Calculated properties

- P21/c ZrO2(11-1) on P63mc CdSe(10-10): r²SCAN+rVV10 work per unit area to separate the interface into two free surfaces 0.648 J/m², minimum distance across the interface d_min 2.37 Å, interfacial dipole shift -0.713 eV